Task: estimate the HLE17 result for Hf at the Ta position in Li$_2$TaBiO$_6$ in No. 146 (substitution level 1/7).
Answer: total spin moment m$_s$ of the cell 1 μ_B and maximum site-projected spin moment 0.367 μ_B

Task: estimate the PBEsol result for a neutral missing Y atom (site 1 of 2) in Y$_3$Sc$_2$In$_3$N$_8$ in No. 12 (32-atom simulation cell) (remark: doubtful: the moment doesn't fit the electron count, so bands are partly filled on this k-mesh).
Answer: total spin moment m$_s$ of the cell 0.788 μ_B and maximum site-projected spin moment 0.275 μ_B

Q: What does LDA give for Mg at the Nb position in rhombohedral KNbO$_3$ (doped with 14.3% magnesium) (remark: doubtful: the k-mesh, or the interpolation on it, may be too coarse)?
A: The total spin moment m$_s$ of the cell is 0.996 μ_B and the maximum site-projected spin moment is 0.037 μ_B.

Task: estimate the TM result for As at the O position (next to 5 Li and 1 Nb) in cation-ordered rock-salt Li$_3$NbO$_4$ (substitution level 1/16).
Answer: total spin moment m$_s$ of the cell 1 μ_B and maximum site-projected spin moment 0.351 μ_B

Task: estimate the r2SCAN result for a neutral missing Ba atom (site 2 of 2) in Ba$_3$Hf$_2$ZrO$_9$ in No. 164 (45-atom simulation cell).
Answer: total spin moment m$_s$ of the cell 2 μ_B and maximum site-projected spin moment 0.112 μ_B

Task: estimate the PBEsol result for Li at the Pt position in 1T-PtS$_2$ (substitution level 1/9) (remark: doubtful).
Answer: total spin moment m$_s$ of the cell 0.391 μ_B and maximum site-projected spin moment 0.051 μ_B

Task: estimate the PBEsol result for a neutral missing Br atom in a sheet of Bi$_2$O$_2$ClBr (supercell of 24 atoms at an in-plane biaxial strain of -2%) (remark: doubtful: the moment doesn't fit the electron count, so bands are partly filled on this k-mesh).
Answer: total spin moment m$_s$ of the cell 0.778 μ_B and maximum site-projected spin moment 0.037 μ_B

Q: What does PBEsol give for a neutral missing vanadium atom in UV$_2$O$_6$ in No. 162 (27-atom simulation cell)?
A: The total spin moment m$_s$ of the cell is 7 μ_B and the maximum site-projected spin moment is 0.880 μ_B.